Calculated properties

- hcp Zn [P63/mmc], (11-20) top surface, current along [1-100], single crystal with fully diffuse surfaces: r2SCAN + a Boltzmann size-effect model (remark: not checked against measurements) resistivity of a 5 nm wide square wire at 295 K 29.8 μΩ cm, resistivity of a 10 nm wide square wire at 295 K 17.9 μΩ cm, resistivity of a 20 nm wide square wire at 295 K 12.0 μΩ cm
- Ta2AlC MAX phase [P63/mmc], averaged over orientations, single crystal with fully diffuse surfaces: PBEsol + a Boltzmann size-effect model (remark: not checked against measurements; its bulk resistivity comes from a calculation that missed its lab check) resistivity of a 5 nm wide square wire at 295 K 68.2 μΩ cm, resistivity of a 10 nm wide square wire at 295 K 44.8 μΩ cm, resistivity of a 20 nm wide square wire at 295 K 33.0 μΩ cm, resistivity of a 50 nm wide square wire at 295 K 26.1 μΩ cm
- tetragonal LuOs2Si2 [I4/mmm], grain-boundary-free, perfectly rough surfaces (p = 0), orientationally averaged: RPBE + a Boltzmann size-effect model (remark: not checked against measurements; its bulk resistivity comes from a calculation that missed its lab check) resistivity of a 5 nm wide square wire at 295 K 43.9 μΩ cm, resistivity of a 10 nm wide square wire at 295 K 31.7 μΩ cm, resistivity of a 20 nm wide square wire at 295 K 25.6 μΩ cm, resistivity of a 50 nm wide square wire at 295 K 22.2 μΩ cm
- MgNiGe [Pnma], (111) top surface, current in that plane and perpendicular to [1-10], single crystal with fully diffuse surfaces: r2SCAN + a Boltzmann size-effect model (remark: not checked against measurements; its bulk resistivity comes from a calculation that missed its lab check) resistivity of a 5 nm wide square wire at 295 K 47.8 μΩ cm, resistivity of a 10 nm wide square wire at 295 K 32.6 μΩ cm, resistivity of a 20 nm wide square wire at 295 K 24.7 μΩ cm
- AuCu3-type YSn3 [Pm-3m], (111)-oriented single crystal, current direction [10-1], completely diffuse boundary scattering at the surfaces: r2SCAN + a Boltzmann size-effect model (remark: not checked against measurements; its bulk resistivity comes from a calculation that missed its lab check; the phonons aren't converged) resistivity of a 5 nm wide square wire at 295 K 44.8 μΩ cm, resistivity of a 10 nm wide square wire at 295 K 36.0 μΩ cm, resistivity of a 20 nm wide square wire at 295 K 31.9 μΩ cm
- orthorhombic Ca2MgPd2 [Immm], (010) surface orientation, in-plane transport direction orthogonal to [100], no grain boundaries, purely diffuse surface scattering: r2SCAN + a Boltzmann size-effect model (remark: not checked against measurements; its bulk resistivity comes from a calculation that missed its lab check) resistivity of a 5 nm wide square wire at 295 K 31.0 μΩ cm, resistivity of a 10 nm wide square wire at 295 K 20.3 μΩ cm, resistivity of a 20 nm wide square wire at 295 K 14.5 μΩ cm
- tetragonal SrCu2Si2 [I4/mmm], (101)-oriented single crystal, current direction [010], completely diffuse boundary scattering at the surfaces: r2SCAN + a Boltzmann size-effect model (remark: not checked against measurements; its bulk resistivity comes from a calculation that missed its lab check) resistivity of a 5 nm wide square wire at 295 K 42.6 μΩ cm, resistivity of a 10 nm wide square wire at 295 K 26.7 μΩ cm, resistivity of a 20 nm wide square wire at 295 K 18.7 μΩ cm
- Cu3Au-type PtCu3, (110) surface orientation, in-plane transport direction orthogonal to [001], no grain boundaries, purely diffuse surface scattering: r2SCAN + a Boltzmann size-effect model (remark: not checked against measurements; its bulk resistivity comes from a calculation that missed its lab check) resistivity of a 5 nm wide square wire at 295 K 21.9 μΩ cm, resistivity of a 10 nm wide square wire at 295 K 12.5 μΩ cm, resistivity of a 20 nm wide square wire at 295 K 7.79 μΩ cm
- In [I4/mmm], (111) top surface, current along [1-10], single crystal with fully diffuse surfaces: r2SCAN + a Boltzmann size-effect model (remark: not checked against measurements) resistivity of a 5 nm wide square wire at 295 K 24.7 μΩ cm, resistivity of a 10 nm wide square wire at 295 K 17.4 μΩ cm, resistivity of a 20 nm wide square wire at 295 K 13.6 μΩ cm
- tetragonal SnP (tin monophosphide) [I4mm], grain-boundary-free, perfectly rough surfaces (p = 0), orientationally averaged: r2SCAN+SOC + a Boltzmann size-effect model (remark: not checked against measurements; its bulk resistivity comes from a calculation that missed its lab check) resistivity of a 5 nm wide square wire at 295 K 96.8 μΩ cm, resistivity of a 10 nm wide square wire at 295 K 58.2 μΩ cm, resistivity of a 20 nm wide square wire at 295 K 38.9 μΩ cm, resistivity of a 50 nm wide square wire at 295 K 27.6 μΩ cm
- D022-TiGa3, (101) surface orientation, in-plane transport direction orthogonal to [010], no grain boundaries, purely diffuse surface scattering: r2SCAN + a Boltzmann size-effect model (remark: not checked against measurements; its bulk resistivity comes from a calculation that missed its lab check) resistivity of a 5 nm wide square wire at 295 K 41.8 μΩ cm, resistivity of a 10 nm wide square wire at 295 K 26.9 μΩ cm, resistivity of a 20 nm wide square wire at 295 K 19.4 μΩ cm
- cubic LiIrAl2 [Fm-3m], (111) surface orientation, in-plane transport direction orthogonal to [10-1], no grain boundaries, purely diffuse surface scattering: r2SCAN + a Boltzmann size-effect model (remark: not checked against measurements; its bulk resistivity comes from a calculation that missed its lab check) resistivity of a 5 nm wide square wire at 295 K 26.6 μΩ cm, resistivity of a 10 nm wide square wire at 295 K 18.0 μΩ cm, resistivity of a 20 nm wide square wire at 295 K 13.7 μΩ cm
- L10 PtZn [P4/mmm], (100) top surface, current in that plane and perpendicular to [010], single crystal with fully diffuse surfaces: r2SCAN + a Boltzmann size-effect model (remark: not checked against measurements; its bulk resistivity comes from a calculation that missed its lab check) resistivity of a 5 nm wide square wire at 295 K 18.2 μΩ cm, resistivity of a 10 nm wide square wire at 295 K 10.5 μΩ cm, resistivity of a 20 nm wide square wire at 295 K 6.46 μΩ cm
- W2CoB2 [Immm], averaged over orientations, single crystal with fully diffuse surfaces: PBEsol + a Boltzmann size-effect model (remark: not checked against measurements; its bulk resistivity comes from a calculation that missed its lab check) resistivity of a 5 nm wide square wire at 295 K 40.0 μΩ cm, resistivity of a 10 nm wide square wire at 295 K 28.6 μΩ cm, resistivity of a 20 nm wide square wire at 295 K 23.0 μΩ cm, resistivity of a 50 nm wide square wire at 295 K 19.8 μΩ cm
- trigonal Ni2Ga3 [P-3m1], (0001)-oriented single crystal, current direction [11-20], completely diffuse boundary scattering at the surfaces: r2SCAN + a Boltzmann size-effect model (remark: not checked against measurements; its bulk resistivity comes from a calculation that missed its lab check) resistivity of a 5 nm wide square wire at 295 K 28.3 μΩ cm, resistivity of a 10 nm wide square wire at 295 K 17.2 μΩ cm, resistivity of a 20 nm wide square wire at 295 K 11.5 μΩ cm
- hexagonal rhodium monoboride, grain-boundary-free, perfectly rough surfaces (p = 0), orientationally averaged: RPBE + a Boltzmann size-effect model (remark: not checked against measurements; its bulk resistivity comes from a calculation that missed its lab check) resistivity of a 5 nm wide square wire at 295 K 47.1 μΩ cm, resistivity of a 10 nm wide square wire at 295 K 27.9 μΩ cm, resistivity of a 20 nm wide square wire at 295 K 18.0 μΩ cm, resistivity of a 50 nm wide square wire at 295 K 12.1 μΩ cm